Task: estimate the an estimate of the branch point (r²SCAN) result for MgCd$_{2}$S$_{3}$ [Cmc2$_{1}$].
Answer: height of the branch point above the valence-band top 1.85 eV

Q: What does an estimate of the branch point (r²SCAN) give for TlInGa$_{2}$Se$_{4}$ [I422]?
A: The height of the branch point above the valence-band top is 0.42 eV.

Q: What does an estimate of the branch point (r²SCAN) give for Ca5Ga2As6 [Pbam]?
A: The height of the branch point above the valence-band top is 0.01 eV.

Q: What does an estimate of the branch point (r²SCAN+rVV10) give for SrIn2P2 [P63/mmc]?
A: The height of the branch point above the valence-band top is -0.29 eV.

Task: estimate the an estimate of the branch point (r²SCAN) result for indium(II) oxide (InO) [I4/mmm].
Answer: height of the branch point above the valence-band top 0.95 eV

Q: What does an estimate of the branch point (r²SCAN+rVV10) give for BaCaGeS4 [P21/m]?
A: The height of the branch point above the valence-band top is 1.34 eV.

Task: estimate the an estimate of the branch point (r²SCAN) result for wurtzite-derived orthorhombic zinc tin nitride [Pna2$_{1}$].
Answer: height of the branch point above the valence-band top 1.32 eV

Q: What does an estimate of the branch point (r²SCAN) give for Cd2Ge2AsP3 [C2]?
A: The height of the branch point above the valence-band top is 0.16 eV.